DFT results

ZrSiO4 [I41/amd], Ir on Zr's site; r2SCAN with HSE06 band edges (remark: such peaks were too low in GaN); peak emission energy Eem for electron capture at charge 0 (if radiative) 2.98 eV
2H-MoS2 [P63/mmc, no. 194], Ta interstitial (Ta_i); r2SCAN+rVV10 with HSE06 band edges (remark: a lower state may be missing; such peaks were too low in GaN); emission peak energy for radiative hole capture in charge state +1 0.90 eV
zinc-blende AlAs [F-43m], interstitial N; r2SCAN with HSE06 band edges (remark: a lower state may be missing; such peaks were too low in GaN); emission peak energy for radiative hole capture in charge state -1 0.77 eV
BN [F-43m, no. 216], As at the B position (As_B); r2SCAN with HSE06 band edges (remark: an unsure finite-size correction; such peaks were too low in GaN); emission peak energy for radiative hole capture in charge state +1 2.62 eV
ordered Sc0.125Al0.875N [Cm, no. 8], Zn interstitial (Zn_i), atomically ordered alloy; r2SCAN with HSE06 band edges (remark: a lower state may be missing; such peaks were too low in GaN); emission peak energy for radiative hole capture in charge state 0 2.69 eV
zircon-type HfO4Si, Sb at the Si position (Sb_Si); r2SCAN with HSE06 band edges (remark: a charge may not be stable; such peaks were too low in GaN; this method missed its lab check on levels); emission peak energy for radiative hole capture in charge state 0 2.18 eV
corundum-type Ga2O3, Cu at the Ga position (Cu_Ga); r2SCAN with HSE06 band edges (remark: such peaks were too low in GaN; this method missed its lab check on levels); emission peak energy for radiative hole capture in charge state -1 1.91 eV
CuAu-ordered GaAlAs2 [P-4m2], interstitial B, an ordered alloy; r2SCAN with HSE06 band edges (remark: a lower state may be missing; such peaks were too low in GaN); emission peak energy for radiative hole capture in charge state -1 1.01 eV
GaInO4Zn [R3m, no. 160], Au interstitial (Au_i); r2SCAN with HSE06 band edges (remark: a lower state may be missing; the guest may have taken a host atom's site; an unsure finite-size correction; such peaks were too low in GaN); peak emission energy Eem for electron capture at charge +3 (if radiative) 0.65 eV
hexagonal La2O3 [P-3m1, no. 164], Cr at the La position (Cr_La); r2SCAN with HSE06 band edges (remark: a charge may not be stable; such peaks were too low in GaN; this method missed its lab check on levels); emission peak energy for radiative hole capture in charge state 0 1.77 eV
ordered In0.75Al0.25As [P-43m, no. 215], Ta at the Al position (Ta_Al), atomically ordered alloy; r2SCAN+rVV10 with HSE06 band edges (remark: such peaks were too low in GaN); emission peak energy for radiative hole capture in charge state +1 0.41 eV
β-N4Si3, Ta interstitial (Ta_i); r2SCAN with HSE06 band edges (remark: a lower state may be missing; such peaks were too low in GaN); emission peak energy for radiative hole capture in charge state +1 2.48 eV
c-BP, As interstitial (As_i); r2SCAN with HSE06 band edges (remark: a lower state may be missing; not converged with the cell's size; such peaks were too low in GaN); emission peak energy for radiative hole capture in charge state -1 1.07 eV
4H-CSi, Al interstitial (Al_i); r2SCAN with HSE06 band edges (remark: a lower state may be missing; such peaks were too low in GaN); emission peak energy for radiative hole capture in charge state +1 1.55 eV
2H-WS2 [P63/mmc], interstitial Zn; r2SCAN+rVV10 with HSE06 band edges (remark: a lower state may be missing; such peaks were too low in GaN); emission peak energy for radiative hole capture in charge state 0 0.84 eV
cubic O3SrTi [Pm-3m, no. 221], Fe at the Sr position (Fe_Sr); r2SCAN with HSE06 band edges (remark: such peaks were too low in GaN; this method missed its lab check on levels); peak emission energy Eem for electron capture at charge +2 (if radiative) 1.00 eV